First-principles data

amorphous InGaZnO4 of low density (5.53 g/cm³), Zn atom (bonded to 4 O at 1.96 to 2.26 Å), defect-free, quenched sample 4 by LAK on r2SCAN geometries (remark: such values missed their lab check; a learned potential made the glass) -> quadrupole coupling C_Q of ⁶⁷Zn 30.9 MHz